When a Ta atom (bonded to 6 N at 2.14 to 2.32 Å and 1 Ta at 2.75 Å; 2.3 Å into the electrode from the electrode's outer plane) in a stack of amorphous HfO2 between TaN(001) electrodes with 4.8 more O per nm² is calculated with LAK ΔSCF on r2SCAN geometries (remark: atoms' shifts narrowly missed their lab check; one small model of the interface; the stack has a lower, rebuilt form), the offset of the solid's Fermi-referenced Ta 4f binding energy from the vacuum-referenced Ta 4f ionization energy of gaseous TaF5 is -11.85 eV and the Ta 4f chemical shift from the mean binding energy in the electrode interior is -0.07 eV.